Computed values

isolated Sn⁰–Hf⁰ atom pair, most stable electronic state found, E = 0 for the dissociated atoms by scalar-relativistic CCSD(T) (remark: not checked against measurements; lacks spin-orbit coupling, which matters here) → interaction energy (1.1 Å apart) 177.7 eV, interaction energy (1.2 Å apart) 117.7 eV, interaction energy (1.3 Å apart) 78.25 eV, interaction energy (1.4 Å apart) 52.00 eV, interaction energy (1.5 Å apart) 34.33 eV, interaction energy (1.6 Å apart) 22.33 eV
clean Mo(110) surface, C atom (bonded to 3 F and C; C-F 1.33 to 1.38 Å, C-C 1.50 Å) of intact adsorbed hexafluoroacetylacetone (enol), 0.89 nm⁻² coverage by RPBE ΔSCF on r2SCAN+rVV10 geometries (remark: its lab check passed, but had no case like this) → core-level C 1s binding energy (from the Fermi level, calibrated to one measured line) 291.62 eV
β-Si3N4 (P63/m), P on Si's site next to P on Si's site, charge -2, atom: P with 2 N at 1.79 to 1.80 Å and 1 Si at 2.23 Å, part of the defect by r2SCAN ΔSCF (remark: such values missed their lab check, which had only other elements) → core-level P 2p binding-energy shift (relative to P on Si's site at charge +1) -6.61 eV, initial-state part of the P 2p shift (relative to P on Si's site at charge +1) -6.31 eV, final-state (screening) part of the P 2p shift (relative to P on Si's site at charge +1) -0.30 eV
amorphous ternary oxide containing indium and zinc in a mole ratio of 2 to 1, Zn atom (bonded to 4 O; 3.02 Å from the defect) at an O vacancy holding two H (charge 0; as two H on metals; the missing O was bonded to 2 In and 2 Zn; nearest metals In at 2.1 Å, Zn at 2.2 Å, Zn at 2.3 Å, In at 2.3 Å and Zn at 3.3 Å) by LAK on r2SCAN geometries (remark: such values missed their lab check; a learned potential made the glass; the sign means little, as η is near 1) → quadrupole coupling C_Q of ⁶⁷Zn -21.1 MHz
HfO2 (amorphous), one He atom, min.-energy site, 1 cell, d(center–nearest atom) = 2.14 Å in pristine glass, min. contact d(He···O) = 2.25 Å by r2SCAN+rVV10 (remark: not checked against measurements; a learned potential made the glass) → solution energy (from the free gas, negative if bound) 0.39 eV, zero-point correction to the solution energy 0.06 eV
hydrogenated amorphous silicon carbon nitride (SiCN:H) with 39 at.% H (model composition Si36N22C28H54), reaction Si-C + H2S → Si-SH + H-C of one molecule with one Si-C bond, lowest among the bonds of this kind examined by r2SCAN on r2SCAN+rVV10 geometries (remark: barely checked against measurements; the glass is a bond-switching model; probably about 0.2 eV too low, to judge by coupled cluster on molecules; a higher saddle may lie on the way) → transition-state energy (relative to the free gas and the empty glass) 0.94 eV
the gas-phase ion-pair formation e⁻ + Sr(C5Me5) → Sr⁺ + C5Me5⁻ + e⁻ by B2GP-PLYP-D3(BJ)//ωB97X-D3(BJ) (remark: not checked against measurements) → thermochemical threshold energy at 0 K 7.05 eV
gaseous SnH2(OH2)⁺, doublet, in loosely held pieces, cation of: aquadihydridotin by ωB97X-D3(BJ) → Hirshfeld charge on the Sn atom 0.60 e, Hirshfeld spin population on the Sn atom 0.94
gas-phase reaction Al(N(CH3)2)F2 → AlHF2 + CH3NCH2 by PBE0-D3(BJ) (remark: not checked against measurements) → reaction enthalpy at 298 K 185.5 kJ/mol, reaction entropy at 298 K and 1 bar 167 J/(mol K)
IGZO (InGaZnO4) (P2/m), complex formed by a Hf-for-In substitution and an O vacancy defect, cation-ordered cell, In site with 6 O neighbours (mean In–O 2.19 Å), O site with 1 Ga + 3 In neighbours (mean 2.15 Å), total moment 0 μB at q = +3 and 1 μB at q = +2 by r2SCAN (remark: one charge is never the lowest (negative U); the pair isn't bound at some charges; from an extrapolated curve; such barriers missed their lab check, and real ones can be far lower) → classical capture barrier from the configuration-coordinate curves (electron capture at charge +3) 0.14 eV, Marcus capture barrier (electron capture at charge +3) 0.16 eV, Marcus capture barrier (hole capture at charge +2) 0.19 eV
clean TiN(100), reaction Ta(NMe2)5 → C10H29N5Ta* + H* (by C-H scission, with the H going to the surface's N; Ta(NMe2)5 = pentakis(dimethylamido)tantalum), surface cell area 1.16 nm² by RPBE//r2SCAN+rVV10 (remark: not checked against measurements) → reaction energy (from the separated reactants to the adsorbed products) 3.17 eV
the reaction TiBr* → Ti* + Br* on Si-terminated C54-TiSi2(111) by rev-vdW-DF2 → Ti-Br distance in the transition state (breaking bond) 4.14 Å, magnitude of the transition state's imaginary frequency (rigid slab) 17 cm-1, net Bader charge on the adsorbate in the transition state 0.35 e, zero-point correction to the forward barrier -0.01 eV
hydroxylated rutile SnO2(110), with 4.7 terminal OH and 4.7 bridging OH per nm² by HSE06//r2SCAN+rVV10 (remark: a thin slab's edges, which may be those of its other face) → valence band maximum relative to the vacuum level -8.39 eV, conduction band minimum relative to the vacuum level -5.00 eV
reaction Ir(CH2CHCCH2)(Cp)* → Ir(Cp)* + CH2CHCCH2* on Ir(111) by r2SCAN+rVV10//rev-vdW-DF2 (remark: the same calculation in rev-vdW-DF2 missed its lab check) → activation barrier from the adsorbed reactant 0.09 eV
one Ti atom on free-standing monolayer graphene with a single C vacancy at 6% biaxial stretching by r2SCAN+rVV10 (remark: not checked against measurements; leaving the opening costs more) → barrier to pass through the sheet from where it lands 1.87 eV
bare, distorted (100) surface of cubic TaN, S atom (in SH; bonded to H, and to 2 Ta of the surface) of reacted H2S (split into SH (on Ta) and H (on Ta)), 0.65 nm⁻² coverage by RPBE ΔSCF on r2SCAN+rVV10 geometries (remark: not checked against measurements; the thin slab distorts; the surface is metastable, as it has a lower form; the slab is probably too thin, so it may be 0.4 eV off; other products may be lower) → core-level S 2p3/2 binding-energy shift (relative to S bonded to 2 H in gaseous H2S, after adding the adsorbate-free surface's work function) -4.38 eV
amorphous Al2O3 with 7.2 OH/nm², reaction [CH3O3S]* + Mo(CO)6 → [CH3O3S]Mo(CO)5* + CO at a full inhibitor layer of methanesulfonic acid (bound by MeSO3H + OH* → CH3SO3* + H2O; 3.6 per nm²), less one molecule per cell,, surface cell area 1.11 nm² by ωB97M-V//r2SCAN+rVV10 (remark: not checked against measurements; one patch of a glass that a learned potential made; the slab has a lower form) → transition-state energy (relative to the separated reactants) 0.65 eV, activation barrier (from the adsorbed state) 1.48 eV, reaction energy (from the separated reactants to the adsorbed products) 0.10 eV, reaction energy (from the separated reactants to the separated products) 0.11 eV
Si(100)-(2×1), with one H on each dimer atom, Zr atom (in Cl3Zr; bonded to 3 Cl, and to Si of the surface) of the adsorbed product of the step Si-H* + ZrCl4 → Si-ZrCl3* + HCl, coverage 0.85 per nm² by r2SCAN on r2SCAN+rVV10 geometries (remark: the product may have lower forms; less sure, as electrons probably drifted into a level that the hole pulls down) → Bader charge of Zr (with the core hole, counting its charge) 1.81 e, adsorbate's gain of Bader electrons with the core hole (which overstates the charge transfer) 0.77
gas-phase dissociative electron attachment e⁻ + GaMe(iBu) → GaMe + iBu⁻ by PBE0-D3(BJ)//ωB97X-D3(BJ) (remark: not checked against measurements) → thermochemical threshold energy at 0 K 1.39 eV
electron-impact cracking of TiOF gas to TiO⁺ + F + 2e⁻ by B2GP-PLYP-D3(BJ)//ωB97X-D3(BJ) (remark: not checked against measurements) → thermochemical threshold energy at 0 K 12.60 eV
tetragonal (P42/nmc) HfO2 with Cr on 18.8% of the cation sites and compensating vacancies on 4.69% of the O sites, stress-free, one quasi-random Hf26Cr6O61 cell by LDA (remark: not checked against measurements; the tetragonal cell is distorted, and is tetragonal only on average) → shortest edge of the pseudocubic cell 4.967 Å, middle edge of the pseudocubic cell 4.976 Å, longest edge of the pseudocubic cell 5.032 Å
otherwise clean Si(001)-2×1, with its top layer of Ge, reaction Si2H5* → SiH2* + SiH3* (decomposition of an adsorbed fragment; the group's SiH3 moves to a surface Ge atom that is three or more bonds from its site, and its Si atom bonds to a surface Ge atom that is two bonds from its site) at the two atoms of one dimer (Ge-Si2H5 and Ge-H), 2.36 nm² cell by r2SCAN+rVV10 (remark: not checked against measurements; a state with two lone dangling bonds may have a lower, spin-polarized form) → reaction energy 0.11 eV
hydroxylated wurtzite ZnO(0001), with 5.6 bridging OH per nm², reaction Hf(NMe2)4 → Hf(NMe2)3* + NMe2* (with further changes of bonds; Hf(NMe2)4 = tetrakis(dimethylamido)hafnium), 1.08 nm² cell by HSE06-D3(BJ)//r2SCAN+rVV10 (remark: not checked against measurements; other bonds change too; the polar slab has an unscreened field) → reaction energy (from the separated reactants to the adsorbed products, with the surface annealed) -4.21 eV
T-phase (P42/nmc) ZrO2 (112) film with 8 layers of metal ions and vacuum on both sides, Miller indices refer to a 3.6 × 3.6 × 5.2 Å cell, 2×1 supercell, clean surfaces by one-shot HSE06 on r2SCAN+rVV10 orbitals and geometries (remark: not checked against measurements; it may have no barrier to the lower form; only metastable) → surface energy (mean of both faces) 1.54 J/m2, energy relative to the bulk monoclinic (P21/c) phase 539.8 meV per cation
the aqueous cleavage of the Si-N bond of Si(NHSiH3)2(OH)-NHSiH3 (a cluster model of silicon nitride) by F⁻ with NH4⁺, 3 further explicit waters, etchant at 1 mol/L, its parts already together, associative path by LC-ωPBE-D3(BJ)/SMD//B3LYP-D4 (remark: this method missed its lab check; a lower path may exist; ωB97M-V's Si-N barriers are far below those from measured etch rates) → Gibbs energy barrier at 25 °C (largest rise from the reactants or any minimum reached first) 84.0 kJ/mol, log10 of the Eyring rate per bond in s⁻¹ (25 °C, 1 mol/L of preassociated etchant) -1.9
Si2N2O (Cmc21), vacancy of N, charge +2, spin 1/2, about C1 symmetry, nucleus: Si with 1 O at 1.59 Å and 2 N at 1.69 to 1.70 Å, with the most spin by HSE06 (remark: this charge is never the stable one; the isotropic part lacks core polarization) → principal ²⁹Si hyperfine value (smallest in size) -212 MHz, principal ²⁹Si hyperfine value (middle in size) -213 MHz, principal ²⁹Si hyperfine value (largest in size) -299 MHz
reaction Rh(cod)(Cp)* → Rh(cyclo[CH2CH2CHCHCH2CHCHCH])(Cp)* + H* on Rh(111) precovered with 5.1 O per nm², 1.57 nm² cell, cod: 1,5-cyclooctadiene by harmonic transition-state theory on RPBE//rev-vdW-DF2 (remark: any barrier to entering the layer is left out; may be too fast, as any rise to the separated fragments isn't counted) → log10 of the reaction probability per collision from the gas (300 °C, if the layer doesn't block it) -10.4
gaseous FeI2(CO)2⁺, rearranged, cation of: dicarbonyldiiodoiron by ωB97M-V//ωB97X-D3(BJ) (remark: spin-contaminated) → ground-state spin multiplicity 4
loss of a C atom from CHC* to the Si-terminated NiSi2(111) surface, leaving CH* + C* by harmonic transition-state theory on RPBE//rev-vdW-DF2 (remark: the surface itself rearranges) → log10 of the forward rate constant in s⁻¹ (200 °C) -12.4, log10 of the forward rate constant in s⁻¹ (300 °C) -8.0, log10 of the forward rate constant in s⁻¹ (400 °C) -4.9, log10 of the backward rate constant in s⁻¹ (300 °C, per site at unit coverages) 2.8
(111)-oriented CoSi2 with a bare surface ending in the atomic planes Si, Co, Si, surface Co atom (bonded to 7 Si, and to Al of the adsorbate; 0.6 Å below the adsorbate-free surface's top heavy atom) beside reacted AlMe2Cl (split into CH3AlCl (on Co and Si) and CH3 (on Si)), 0.91 nm⁻² coverage by PBEsol ΔSCF on r2SCAN+rVV10 geometries (remark: its lab check passed, but had no case like this; its calibration, in a metal, may not carry over; other products may be lower) → core-level Co 2p3/2 binding energy (from the Fermi level, calibrated to one measured line) 778.56 eV
aluminum (Al) (Fm-3m), unsupported (110) film with a thickness of 1.83 nm, made, number of atomic layers N = 13 by r2SCAN (remark: this method missed its lab check on elements' work functions) → work function 4.11 eV
isolated Tc⁰–In⁰ atom pair, most stable electronic state found, E = 0 for the dissociated atoms by scalar-relativistic r2SCAN (remark: not checked against measurements) → interaction energy (0.35 Å apart) 8336.8 eV, interaction energy (0.4 Å apart) 5714.3 eV, interaction energy (0.45 Å apart) 4086.4 eV, interaction energy (0.5 Å apart) 3026.9 eV, interaction energy (0.6 Å apart) 1735.3 eV, interaction energy (0.7 Å apart) 1005.2 eV